Calculated properties

cubic CuMgSn (F-43m, #216) by r2SCAN, with faces that a learned potential relaxed and DFT didn't → E_f (5 nm NP, from slabs relaxed by MLIP, not DFT) -0.018 eV/atom